{"formula": "Co3 Rh1 Si4", "sg": "R3", "case": "silicon-site arsenic (AsSi) (next to 6 Co, 1 Rh and 6 Si), on 1 of 16 sublattice sites", "xc": "DFT (PBE)", "substitution energy [eV]": 1.36}
{"formula": "MgCdS2", "sg": "R-3m", "case": "Al substituting for Cd, 1 in 7", "xc": "MS2", "remark": "doubtful: it includes the strain energy of another functional's geometry", "substitution energy [eV]": -0.06}
{"formula": "GeS", "sg": "R3m", "case": "C substituting for Ge, under -3% of biaxial strain in the (0001) plane, 1 in 16", "xc": "PET-OMat-S (machine-learned potential)", "substitution energy [eV]": 3.40}
{"formula": "C15 ZrV2", "sg": "Fd-3m", "case": "zirconium-site titanium (Ti_Zr), on 1 of 8 sublattice sites", "xc": "DFT (r2SCAN)", "substitution energy [eV]": 0.07}
{"formula": "Ga2 In1 O6 Sc1", "sg": "R3", "case": "indium-site lead (PbIn), on 1 of 4 sublattice sites", "xc": "MACE-MPA-0 (machine-learned potential)", "substitution energy [eV]": 2.18}
{"formula": "In2Ga2P3As", "sg": "R3m", "case": "Ge substituting for In (next to 4 P), 1 in 8", "xc": "DFT (PBEsol)", "remark": "doubtful", "substitution energy [eV]": 0.84}
{"formula": "cubic Laves phase CaPt2", "case": "calcium-site sodium (NaCa), on 1 of 8 sublattice sites", "xc": "PET-MAD-S 1.6 (machine-learned potential)", "substitution energy [eV]": 1.37}
{"formula": "Al1 As3 Ga1 In1", "sg": "Cm", "case": "gallium-site tin (SnGa) (site 2 of 2), on 1 of 6 sublattice sites", "xc": "DFT (r2SCAN)", "substitution energy [eV]": 1.57}